Calculated properties

formula	system	functional	remark	result
amorphous In-Zn oxide (In:Zn = 5:1)	In atom (bonded to 5 O; 3.80 Å from the defect) at interstitial H (charge -1; as H on metal; nearest metals In at 1.9 Å, In at 2.0 Å, In at 2.9 Å, Zn at 3.1 Å and Zn at 3.4 Å)	DFT (r2SCAN)	such values missed their lab check, which had only other elements; a learned potential made the glass; usually not the lowest form at this charge	¹¹⁵In quadrupole coupling C_Q (eQV_zz/h) 201 MHz; EFG tensor asymmetry 0.43
a-In2O3	In atom (bonded to 6 O at 2.06 to 2.29 Å), defect-free, quenched sample 6	LAK on r2SCAN geometries	such values missed their lab check, which had only other elements; a learned potential made the glass	¹¹⁵In quadrupole coupling C_Q (eQV_zz/h) 153 MHz